Calculations on HfO8TiZr2 (C222) (shear strain of +4.5% between the [010] and [100] directions) with HSE yield a calculated bandgap of 4.63 eV. Calculations on BiO2SbTe2 (Cmmm) (at 4.5 GPa) with optB88-vdW yield a calculated bandgap of 0.00 eV. With HSE03, we obtain for CdH8Mg2Sr (P-3m1) a calculated bandgap of 2.55 eV. With GW (G₀W₀@PBE), we obtain for Al2As3Ga (P3m1) a calculated bandgap of 1.79 eV. Calculations on Hf2ZrTiS8 (P2/m) (+1.5% uniaxial strain along [010]) with GW (G₀W₀@PBE) yield a calculated bandgap of 1.18 eV. Calculations on I6LiSbTl2 (Fm-3m) with DFT-LDA yield a calculated bandgap of 1.57 eV. Calculations on BiSbSe2Te (R3m) with B3LYP yield a calculated bandgap of 1.00 eV. In the lab, BiSbSe2Te (phase not stated) shows a band gap of 0.3 eV (single crystal, approximate, bulk gap of topological insulator). Calculations on cubic perovskite SZO with TPSS yield a calculated bandgap of 3.48 eV. Calculations on In3N8Sc4Y (Pm) with HSE yield a calculated bandgap of 2.29 eV. With DFT-LDA, we obtain for NbSc2Se6Ta (R3) (at 2 GPa) a calculated bandgap of 0.00 eV. Calculations on Hf2O8TiZr (P2) ([001] axis strained uniaxially by +1.6%) with DFT-LDA yield a calculated bandgap of 2.94 eV. Calculations on TaN (I41md) (-0.5% biaxial strain in the (110) plane) with r²SCAN yield a calculated bandgap of 0.77 eV. When unstrained TaN (ε, hexagonal B35) is measured, the band gap is 0 eV (a metal, no gap). With LAK, we obtain for PbSnTe2 (R-3m) a calculated bandgap of 0.87 eV. With rSCAN, we obtain for NaSn (P4/mmm) a calculated bandgap of 0.00 eV. With DFT-LDA, we obtain for Sr2HfSnO6 (I4/m) a calculated bandgap of 4.10 eV. With HSE03, we obtain for hexagonal sodium phosphide (P6_3/mmc) a calculated bandgap of 0.94 eV.